Calculated properties

Formula, Space group, Functional, Mass per unit volume [g cm⁻³], Decomposition energy (negative if stable) [meV atom⁻¹], Crystal binding energy relative to isolated atoms [eV atom⁻¹], experiment
copper aluminum ditelluride, "P4̄m2, no. 115", r²SCAN, 5.24, 8, 3.42, "CuAlTe2 (chalcopyrite, I-42d): density = 5.5 g/cm³"